First-principles data

compound	case	functional	remark	result
Co–Pd pair (neutral atoms, isolated)	lowest electronic state found, relative to the separate atoms	scalar-relativistic CCSD(T)	not checked against measurements	E_int at R = 0.7 Å 560.2 eV; E_int at R = 0.8 Å 322.4 eV; E_int at R = 0.9 Å 193.9 eV; E_int at R = 1 Å 119.7 eV; E_int at R = 1.1 Å 74.50 eV; E_int at R = 1.2 Å 46.21 eV
an isolated pair of neutral Ca and Cs atoms	lowest electronic state found, relative to the separate atoms	scalar-relativistic LDA	not checked against measurements	E_int at R = 1.2 Å 91.64 eV; E_int at R = 1.3 Å 65.48 eV; E_int at R = 1.4 Å 47.23 eV; E_int at R = 1.5 Å 33.91 eV; E_int at R = 1.6 Å 24.58 eV; E_int at R = 1.8 Å 13.01 eV
an isolated pair of neutral Sn and Lu atoms	lowest electronic state found, relative to the separate atoms	scalar-relativistic r²SCAN	not checked against measurements	E_int at R = 1.5 Å 33.65 eV; E_int at R = 1.6 Å 22.22 eV; E_int at R = 1.8 Å 9.310 eV; E_int at R = 2 Å 3.307 eV; E_int at R = 2.2 Å 0.231 eV; E_int at R = 2.4 Å -1.329 eV
K–Sr pair (neutral atoms, isolated)	lowest electronic state found, relative to the separate atoms	scalar-relativistic Hartree-Fock	not checked against measurements	E_int at R = 0.6 Å 776.3 eV; E_int at R = 0.7 Å 493.6 eV; E_int at R = 0.8 Å 327.7 eV; E_int at R = 0.9 Å 219.8 eV; E_int at R = 1 Å 148.4 eV; E_int at R = 1.1 Å 104.7 eV
Rb–Ir pair (neutral atoms, isolated)	lowest electronic state found, relative to the separate atoms	scalar-relativistic MP2	not checked against measurements; lacks spin-orbit coupling, which matters here	E_int at R = 1.1 Å 141.4 eV; E_int at R = 1.2 Å 88.20 eV; E_int at R = 1.3 Å 54.90 eV; E_int at R = 1.4 Å 33.72 eV; E_int at R = 1.5 Å 20.16 eV; E_int at R = 1.6 Å 11.54 eV
Rb–Re pair (neutral atoms, isolated)	lowest electronic state found, relative to the separate atoms	scalar-relativistic MP2	not checked against measurements; lacks spin-orbit coupling, which matters here	E_int at R = 1.8 Å 7.943 eV; E_int at R = 2.2 Å 2.387 eV; E_int at R = 2.4 Å 1.483 eV
an isolated pair of neutral Be and Co atoms	lowest electronic state found, relative to the separate atoms	scalar-relativistic CCSD(T)	not checked against measurements; less sure, as one determinant describes the pair poorly	E_int at R = 1.3 Å 3.680 eV; E_int at R = 1.4 Å 2.161 eV; E_int at R = 1.6 Å 0.756 eV
La–W pair (neutral atoms, isolated)	lowest electronic state found, relative to the separate atoms	scalar-relativistic CCSD(T)	not checked against measurements; lacks spin-orbit coupling, which matters here; less sure, as one determinant describes the pair poorly	E_int at R = 2.2 Å -2.811 eV
Sc–Y pair (neutral atoms, isolated)	lowest electronic state found, relative to the separate atoms	scalar-relativistic MP2	not checked against measurements	E_int at R = 0.9 Å 200.5 eV; E_int at R = 1 Å 130.1 eV; E_int at R = 1.1 Å 85.09 eV; E_int at R = 1.2 Å 55.90 eV; E_int at R = 1.3 Å 36.95 eV; E_int at R = 1.4 Å 24.30 eV
an isolated pair of neutral Li and Cr atoms	lowest electronic state found, relative to the separate atoms	scalar-relativistic MP2	not checked against measurements	E_int at R = 0.3 Å 700.5 eV; E_int at R = 0.35 Å 477.5 eV; E_int at R = 0.4 Å 336.9 eV; E_int at R = 0.45 Å 245.5 eV; E_int at R = 0.5 Å 184.2 eV; E_int at R = 0.6 Å 110.5 eV
Kr–Ag pair (neutral atoms, isolated)	lowest electronic state found, relative to the separate atoms	scalar-relativistic r²SCAN	not checked against measurements	E_int at R = 2.2 Å 1.339 eV; E_int at R = 2.4 Å 0.595 eV; E_int at R = 2.6 Å 0.255 eV; E_int at R = 2.8 Å 0.098 eV; E_int at R = 3 Å 0.025 eV
an isolated pair of neutral Co and Ni atoms	lowest electronic state found, relative to the separate atoms	scalar-relativistic MP2	not checked against measurements	E_int at R = 0.25 Å 8062.3 eV; E_int at R = 0.3 Å 5212.6 eV; E_int at R = 0.35 Å 3557.2 eV; E_int at R = 0.4 Å 2477.4 eV; E_int at R = 0.45 Å 1692.6 eV; E_int at R = 0.5 Å 1177.5 eV
an isolated pair of neutral Ni and Ag atoms	lowest electronic state found, relative to the separate atoms	scalar-relativistic ωB97M-V	not checked against measurements	E_int at R = 0.3 Å 8320.0 eV; E_int at R = 0.35 Å 5593.2 eV; E_int at R = 0.4 Å 3882.4 eV; E_int at R = 0.45 Å 2792.2 eV; E_int at R = 0.5 Å 2036.5 eV; E_int at R = 0.6 Å 1063.0 eV
Ar–Rh pair (neutral atoms, isolated)	lowest electronic state found, relative to the separate atoms	scalar-relativistic LDA	not checked against measurements	E_int at R = 0.25 Å 8583.4 eV; E_int at R = 0.3 Å 5701.8 eV; E_int at R = 0.35 Å 3935.9 eV; E_int at R = 0.4 Å 2733.2 eV; E_int at R = 0.45 Å 1959.4 eV; E_int at R = 0.5 Å 1443.7 eV
an isolated pair of neutral Se and Br atoms	lowest electronic state found, relative to the separate atoms	scalar-relativistic CCSD(T)	not checked against measurements	E_int at R = 0.6 Å 1077.8 eV; E_int at R = 0.7 Å 597.3 eV; E_int at R = 0.8 Å 353.0 eV; E_int at R = 0.9 Å 221.2 eV; E_int at R = 1 Å 144.0 eV; E_int at R = 1.1 Å 95.05 eV
an isolated pair of neutral Sr and Zr atoms	lowest electronic state found, relative to the separate atoms	scalar-relativistic CCSD(T)	not checked against measurements	E_int at R = 0.3 Å 9497.0 eV; E_int at R = 0.6 Å 1266.3 eV; E_int at R = 0.7 Å 757.5 eV; E_int at R = 0.8 Å 481.9 eV; E_int at R = 0.9 Å 314.3 eV; E_int at R = 1 Å 207.2 eV